Simulation summary

formula  space group  system  functional  result  observed
Li$_2$AgTaTe$_4$  P2/m  -  r2SCAN meta-GGA  formation energy from the elements -0.53 eV per atom  -
Cs2RbGaOS2  P21/c  (011) surface  r2SCAN meta-GGA  surface energy γ 0.18 J/m^2  -
Ca$_2$LaIr  Pnma  -  r2SCAN meta-GGA  second-largest principal plasma energy ħω_p as a fraction of the largest 0.96; total solar absorptance of a smooth, flat surface 46 %; daylight transmittance at a film thickness of 10 nm 34 %; Q$_{LSP}$ (−ε′/ε″) at 633 nm 0.16; reflectivity at 633 nm 53 %; difference in reflectivity between polarization directions at a wavelength of 633 nm 18 points  -
Ti$_4$V$_3$SbO$_{18}$  P1  -  a learned potential, on a structure that the potential relaxed and DFT didn't  equilibrium volume V$_0$ from ML force field relaxation only (no DFT relaxation) 10.43 A^3/atom; MLFF formation energy E$_{form}$ of the MLFF-optimised structure without DFT re-optimisation -2.627 eV per atom; MLIP energy above competing phases (MLIP-relaxed structure, no DFT relaxation) 24 meV atom⁻¹  -
Bi$_2$In$_4$S$_9$  P2$_1$/m  -  phonons at Γ and the response to a field (r²SCAN+rVV10)  static permittivity entered in the AMSET transport calculation 29.8; effective POP energy 23 meV  -
GaO  Pbca  gap: G0W0, wavelength: 589, thickness: 500  r2SCAN meta-GGA  theoretical Kane parameter E$_p$ for the transition across the lowest direct bandgap 4.42 eV  -
NaVO3  R3c  -  r2SCAN meta-GGA  ε$_s$ 16.4  NaVO3 (C2/c): static permittivity = 17 (single crystal, along c)
CuBe$_2$InSe$_4$  I-42m  wavelength: 429, thickness: 400, diameter: 20, bias: 0.8, gap: HSE06, bands: semilocal  HSE06, with r²SCAN's spin-orbit correction  theoretical photodiode E$_g$ 2.17 eV  -
Ba2Fe2GeO7  P21  -  r²SCAN+U  volume per atom 16.4 A^3/atom  -
Cu$_2$Ge  Pnma  -  r2SCAN meta-GGA  calculated density 8.36 g/cm³; E$_{compound}$ − E$_{competing}$ phases 117 meV atom⁻¹; cohesive energy 3.77 eV per atom; DOS(E$_F$) 0.29 per eV per atom  -
Sr3Ca2ZrIr  P4/nmm  wavelength: 633, thickness: 10  r²SCAN, from the optical spectrum  free-carrier plasma energy 1.92 eV  -
TlHg3Cd3SnAs3Se12  P1  -  r²SCAN+rVV10  κ$_{ph}$,a (300 K, r2SCAN BTE) 0.26 W/m·K; lattice thermal cond. κ$_{latt}$ ∥ b (T = 300 K, r2SCAN, Boltzmann eq.) 0.25 W/m·K; c-axis κ$_{lat}$ at room temperature from first-principles Boltzmann transport (r²SCAN) 0.25 W/m·K; r2SCAN BTE mean free path Λ$_{50}$ at 50% thermal conductivity accumulation at room temperature 3.2 nm; directionally averaged lattice thermal conductivity κ$_l$ at room temperature for a monoisotopic composition (Peierls–Boltzmann equation, r2SCAN) 0.25 W/m·K; Γ$_{4ph}$/Γ$_{total}$ of heat-carrying phonons at room temperature (r2SCAN, BTE) 26.8 %  -
Co$_4$Be$_{17}$Al$_3$  I-42m  -  r2SCAN meta-GGA  magnetization M 0.00 Bohr magnetons per atom  -
AgInTeSe  I2$_1$2$_1$2$_1$  temperature: 900, bands: hse06, carriers: holes, doping: 19  AMSET without the carriers' screening of phonons (r²SCAN's bands fitted to HSE06's, with spin-orbit coupling)  AMSET hole drift mobility at T = 900 K 14 cm² V⁻¹ s⁻¹; hole mobility μ$_h$ at 900 K along the second-highest-mobility axis (AMSET) 14 cm² V⁻¹ s⁻¹; polar optical phonon (POP) fraction of intrinsic hole scattering at 900 K 89 %; Fröhlich scattering rate for holes in the pristine material at 900 K 140.7 per ps; AMSET carrier mobility at a p-type doping level of 10¹⁹ cm⁻³ and T = 900 K 12 cm² V⁻¹ s⁻¹; AMSET-predicted p-type electrical conductivity at a carrier density of 10¹⁹ cm⁻³ and T = 900 K 20 S/cm  -
ScSb(BO$_3$)$_2$  R-3  -  r²SCAN, an upper bound  stabilisation energy of the polar phase relative to the non-polar reference 0.0 meV atom⁻¹; ferroelectric switching barrier 0.0 meV atom⁻¹  -
Na$_4$Tl$_4$Al$_6$Si$_6$O$_{24}$BrF  P23  -  r2SCAN meta-GGA  bulk modulus B 65 GPa  -
CuIrO$_2$  R-3m  temperature: 300  HSE06 hybrid DFT  BTE-predicted c-direction phonon thermal conductivity κ$_{ph}$ at room temperature in HSE06 70.71 W/m·K; relative increase in HSE06 κ$_{ph}$ at room temperature with all elements monoisotopic 7.0 %  -
Zr$_2$TiIr$_3$Bi$_3$  I-4m2  -  r2SCAN meta-GGA  formation energy from the elements -0.70 eV per atom  -
GeSi2N2  Cmc21  -  r2SCAN meta-GGA  volume per atom 14.3 A^3/atom  -
Sr2GeAs4  I-42d  -  r²SCAN+rVV10  magnetization M 0.00 Bohr magnetons per atom  -
Cs$_4$Zn$_7$Ga$_3$Sb$_{13}$  R3c  -  HSE06 hybrid DFT  theoretical minimum direct band gap 0.69 eV  -
TiSn$_4$S$_6$  Cc  -  r²SCAN+rVV10  E$_{compound}$ − E$_{competing}$ phases 136 meV atom⁻¹  -
Rb$_3$MoN$_3$  C2/m  -  HSE06 hybrid DFT  magnetization M 0.00 Bohr magnetons per atom  -
Ga$_2$Se$_5$  I4/m  -  r²SCAN with independent particles and HSE06's gap, at long wavelengths  static birefringence Δn (IPA) 0.723; static refractive index in the independent-particle approximation 3.25  -